First-principles data

r2SCAN run on H interstitial near the amorphous Al2O3/bixbyite In2O3(001) interface, 2.1 Å into bixbyite In2O3 from interface 1, bonded to 1 O in charge state +1 and to 1 In in charge state -1 (remark: one site in one model; one charge is only metastable; not converged with the cell's size; its depth differs with its charge; the same calculation in HSE06 missed its lab check) finished: +1/-1 thermodynamic transition level with respect to the VBM of bixbyite In2O3 = 2.96 eV